Calculated properties

Formula & Functional & Remark & log10 of the forward rate constant in s⁻¹ at 200 °C, per site at unit coverages & log10 of the forward rate constant in s⁻¹ at 300 °C, per site at unit coverages & log10 of the forward rate constant in s⁻¹ at 400 °C, per site at unit coverages & log₁₀(k_−1/s⁻¹), reverse step, per site with θ = 1 for each reacting adsorbate, T = 300 °C \\
\hline
the reaction Ir(CH2CHCH2)* + H* → Ir* + CH3CHCH2* on Ir(100) & harmonic transition-state theory on rev-vdW-DF2 & this method missed its lab check on barriers; the saddle is only one stage's, and another may be higher; DFT didn't follow the whole path; an earlier saddle may be higher & 1.0 & 3.0 & 4.5 & 8.3 \\